First-principles data

According to BEEF-vdW, hexagonal AsMo (P63/mmc) has an electronic density of states near the Fermi level (within about 0.4 eV) of 0.536 states/eV per atom.